Simulation summary

r2SCAN+rVV10 predicts that Y2Se3 (Pnma) has an elastic shear modulus of 39 GPa and an elastic modulus (E) of 100 GPa.
r2SCAN+U predicts that Mo2O3 (Ia-3) has an elastic shear modulus of 60 GPa and an elastic modulus (E) of 162 GPa.